Compound  Symmetry  Case  Theory  Remark  Result  observed
NbTaP2  #187  uniaxially strained by -3% along [1-100]  optB88-vdW  -  theoretical band gap E_g 0.00 eV  -
h-BN  -  uniaxially strained by +1% along [11-20]  rev-vdW-DF2  -  cell parameter along the c axis 6.551 angstrom; density ρ 2.288 g/cm^3; nearest-neighbor distance averaged over all atoms 1.449 angstrom; minimum distance from N to its nearest neighbors 1.449 angstrom; maximum distance from N to its first-shell neighbors 1.457 angstrom; mean strain normal to the load axis -0.084 %  unstrained BN (h-BN, P63/mmc): density 2.27 g/cm³; unstrained BN (hexagonal (layered), P63/mmc): a = 2.504, c = 6.661 Å
Ga5AlAs5Sb  #156  -  DFT (PBE)  -  theoretical band gap E_g 0.00 eV  -
ScSi2NbTe8  #8  uniaxially strained by -1.5% along [010]  DFT (PBEsol)  -  unit cell dimension a 15.88 angstrom; unit-cell parameter b 3.753 angstrom; cell parameter along the c axis 10.72 angstrom; density ρ 6.314 g/cm^3; nearest-neighbor distance averaged over all atoms 2.674 angstrom; minimum distance from Si to its nearest neighbors 2.594 angstrom  -
Ge3Si5C5Sn3  #160  (0001)-plane biaxial strain: +3%  DFT (PBE)  -  average volume per atom 17.5 Å3/atom  -
TaS2  -  free-standing 2D crystal, fixed TaSe2 cell  DFT (PBE)  -  density of states within about 0.2 eV of the Fermi energy 0.857 states/eV per atom  -
SrAl2TiO6  #155  -  rigid-ion Morse (force field)  without LO-TO splitting  maximum zone-center phonon frequency (no LO-TO splitting) 868 cm-1  -
Zr3Al3C5  #194  (10-10)-plane biaxial strain: -3%  PET-OMat-S (machine-learned potential)  -  average volume per atom 11.8 Å3/atom  -
Ag2NiSn  Fm-3m  -  DFT (PBE)  -  average volume per atom 17.3 Å3/atom  -
Sb2SeTe2  -  free-standing 2D crystal  HSE06 hybrid DFT  -  theoretical E_g^dir 1.149 eV  -
zinc-blende CdS  -  [001], [110] shear strain component = +3%  Stillinger-Weber (force field)  -  strain energy E_s 3.266 meV per atom; shear component of the stress tensor 1.379 GPa  -
KClF4  #140  -  DFT (PBEsol)  -  formation energy from the elements -1.53 eV per atom  -
Ba2TiMoO6  #225  -  CHGNet 0.3.0 (machine-learned potential)  -  minimum optical phonon frequency ω_min at the Γ point (imaginary modes negative) 33.34 cm-1  -
Ti2CrN3  #164  [1-100], [0001] shear strain component = +2.25%  SCAN  -  density of states within about 0.2 eV of the Fermi energy 0.360 states/eV per atom; spin polarisation near the Fermi level -0.94 %; maximum local spin moment 2.622 Bohr magnetons  -
B2 WMo  -  uniaxially strained by -1.5% along [111]  r2SCAN meta-GGA  -  density of states within about 0.2 eV of the Fermi energy 0.483 states/eV per atom; strain energy E_s 4.164 meV per atom; uniaxial tensile stress (negative in compression) -5.679 GPa  -
W4S3Se5  #8  -  PBE+D3(BJ)  -  theoretical band gap E_g 0.82 eV  -